- Ge1 O1 in P4/nmm, no. 129: optB86b-vdW (remark: doubtful: the cell is unstable against strain in DFT) elastic tensor component C11 110.9 GPa, elastic tensor component C12 125.3 GPa, elastic tensor component C13 14.26 GPa, elastic tensor component C33 49.03 GPa, elastic tensor component C44 29.74 GPa
- Ni-Pb compound Ni3Pb2 in R-3m, no. 166: EAM (force field) elastic tensor component C11 83.56 GPa, elastic tensor component C12 84.78 GPa, elastic tensor component C13 65.93 GPa, elastic tensor component C33 96.37 GPa, elastic tensor component C44 14.44 GPa
- Li2GeWTe6 in R3: PET-MAD-S 1.6 (machine-learned potential) elastic tensor component C11 47.95 GPa, elastic tensor component C12 25.33 GPa, elastic tensor component C13 32.27 GPa, elastic tensor component C33 38.78 GPa, elastic tensor component C44 -79.21 GPa
- TiCu in R-3m: PET-MAD-S 1.6 (machine-learned potential) elastic tensor component C11 174.2 GPa, elastic tensor component C12 123.5 GPa, elastic tensor component C13 99.43 GPa, elastic tensor component C33 261.2 GPa, elastic tensor component C44 43.39 GPa
- fluorite HfH2 in Fm-3m: DFT-LDA (remark: doubtful: the cell is unstable against strain in DFT) elastic tensor component C11 105.6 GPa, elastic tensor component C12 201.4 GPa, elastic tensor component C44 -44.53 GPa
- schafarzikite-type CoSb2O4: PET-OMat-S (machine-learned potential) elastic tensor component C11 85.35 GPa, elastic tensor component C12 94.17 GPa, elastic tensor component C13 27.91 GPa, elastic tensor component C33 110.2 GPa, elastic tensor component C44 20.78 GPa
- Pt-Cu-In-Al compound Pt2Cu2InAl in P-6m2, no. 187: PET-OMat-S (machine-learned potential) elastic tensor component C11 231.7 GPa, elastic tensor component C12 159.9 GPa, elastic tensor component C13 85.22 GPa, elastic tensor component C33 280.6 GPa, elastic tensor component C44 -26.09 GPa
- lithium cadmium strontium hydride (Li2CdSrH6) in P4/mmm, no. 123: DFT (PBEsol) (remark: doubtful: the cell is unstable against strain in DFT) elastic tensor component C11 89.49 GPa, elastic tensor component C12 27.27 GPa, elastic tensor component C13 26.58 GPa, elastic tensor component C33 109.8 GPa, elastic tensor component C44 -30.08 GPa
- B2 TiRh in Pm-3m, no. 221: PET-OMat-S (machine-learned potential) (remark: doubtful: the cell is unstable against strain in DFT) elastic tensor component C11 109.0 GPa, elastic tensor component C12 214.5 GPa, elastic tensor component C44 50.28 GPa
- B1 Ge2 V1 in R3m, no. 160: PET-OMat-S (machine-learned potential) elastic tensor component C11 157.7 GPa, elastic tensor component C12 78.69 GPa, elastic tensor component C13 53.88 GPa, elastic tensor component C33 135.8 GPa, elastic tensor component C44 -77.63 GPa
- titanium germanide (TiGe) in F-43m, no. 216: SevenNet-l3i5 (machine-learned potential) (remark: doubtful: the cell is unstable against strain in DFT) elastic tensor component C11 38.60 GPa, elastic tensor component C12 35.59 GPa, elastic tensor component C44 -1.07 GPa
- fcc Nb: DFT (PBEsol) (remark: doubtful: the cell is unstable against strain in DFT) elastic tensor component C11 -26.04 GPa, elastic tensor component C12 276.6 GPa, elastic tensor component C44 -63.60 GPa